DFT results

trigonal Cs3AgMn2Br8 [P-3m1, No. 164]
functional: HSE06
theoretical band gap: 3.75 eV

CoGaTeO6 [C2/c]
functional: HSE06
theoretical band gap: 2.32 eV

monoclinic Ba2Bi2O2Te3 [C2/m, No. 12]
functional: HSE06
theoretical band gap: 1.70 eV

monoclinic Fr2RaI4 [C2/m, No. 12]
functional: r2SCAN+rVV10
theoretical band gap: 3.84 eV

orthorhombic Rb3NaS2 [Ibam, No. 72]
functional: HSE06
theoretical band gap: 3.09 eV

monoclinic MgV2Rh3Sb3 [Cc, No. 9]
functional: r2SCAN
theoretical band gap: 0.54 eV

rhombohedral Ta2MnFe3 [R-3m, No. 166]
functional: r2SCAN
theoretical band gap: 0.00 eV

tetragonal La2Pd5P2 [P4/mmm, No. 123]
functional: HSE06
theoretical band gap: 0.00 eV

orthorhombic AsO2 [Pnma, No. 62]
functional: GW (G0W0@r2SCAN)
theoretical band gap: 6.72 eV

monoclinic Sr6Bi3As [P21/c, No. 14]
functional: HSE06
theoretical band gap: 0.82 eV

monoclinic KCmSiSe4 [P21, No. 4]
functional: r2SCAN+rVV10
theoretical band gap: 2.54 eV

orthorhombic NbS [Pnma, No. 62]
functional: r2SCAN
theoretical band gap: 0.00 eV

ZnCr2VO6 [P1]
functional: HSE06
theoretical band gap: 2.46 eV

trigonal RbPbCrCl6 [P312, No. 149]
functional: r2SCAN+U+rVV10
theoretical band gap: 2.50 eV

rhombohedral FrCeS2 [R-3m, No. 166]
functional: r2SCAN+rVV10
theoretical band gap: 0.64 eV

Cs2PaCl6 [P-3m1]
functional: HSE06
theoretical band gap: 3.39 eV